DFT results

HSE06@PBE run on monoclinic ordered W0.5Mo0.5O3 [Pm, #6], nanosheet, 1L nanosheet (remark: doubtful) finished: E_vac − E_CBM = 7.05 eV
GGA-PBEsol run on orthorhombic Fr2Te3 [Cmc21, #36], (1 1 0) facet, 20.8 Å thick film finished: E_vac − E_CBM = 3.37 eV
HSE run on hexagonal RhBa3C3N3 [P63/m, #176], (0001) facet, 11.5 Å thick film finished: E_vac − E_CBM = 1.65 eV
vdW-DF run on triclinic InSb3S2Te4 [P1, #1], nanosheet, 1L nanosheet finished: E_vac − E_CBM = 4.82 eV
r2SCAN+D3(BJ) run on tetragonal ZnLaPO [P4/nmm, #129], (1 0 1) facet, 10.9 Å thick film finished: E_vac − E_CBM = 1.56 eV
HSE12 run on orthorhombic InSc2N3 [Pmmn, #59], (0 0 1) facet, 9.6 Å thick film finished: E_vac − E_CBM = 4.09 eV
r2SCAN+rVV10 run on rhombohedral CrCsSe2 [R-3m, #166], (11-20) facet, 9.6 Å thick film finished: E_vac − E_CBM = 2.83 eV
HSE run on tetragonal CaRbCsCl4 [I4mm, #107], (1 0 0) facet, 10.6 Å thick film finished: E_vac − E_CBM = 1.11 eV